cubic Rb$_3$CsCl$_3$I (space group Pm$\bar{3}$m), uniaxial strain ε = -1% along [110] / DFT-PBE / CBM effective mass 0.41 m₀